DFT results

r²SCAN+rVV10 gives the Ta interstitial (Ta_i) in 3R-InSe (remark: this charge state isn't settled) a distance between Ta and its nearest neighbor Se in the 0 charge state of 2.49 Å.